Task: estimate the DFT (PBEsol) result for Pt$_{2}$GeBi(010) surface [Pbcm] (slab thickness = 3.6 Å).
Answer: surface energy 0.85 J/m2